First-principles data

r2SCAN+rVV10 on rescaled rev-vdW-DF2 geometries predicts that subsurface interstitial P under the Ir(100) surface (1.7 P atoms/nm², most stable site 2.15 to 4.3 Å deep) (remark: the same calculation in rev-vdW-DF2 missed its lab check on pure metals; the real surface reconstructs, unlike this one; a host atom moved far off its site; reference state: not fully relaxed) has an E_rel with respect to P_ads of 4.74 eV.